First-principles data

At the r²SCAN level, rhombohedral Al3 B2 P3 Sb2 in R3m, No. 160 shows a lowest optical phonon at the zone centre (negative if imaginary) of 46.99 cm⁻¹.

According to r²SCAN, tetragonal Ni3 Ti5 in P4/mmm, No. 123 has a formation energy of -0.30 eV/atom.

At the DFT-LDA level, Ca4AuCu in I422 (+2% biaxial strain in the (001) plane) shows a density of states within about 0.2 eV of the Fermi level of 0.750 states/eV per atom.

According to r²SCAN, hexagonal Au1 Bi1 In1 in P6_3mc, No. 186 (remark: without LO-TO splitting) has a highest zone-center phonon of 121 cm-1.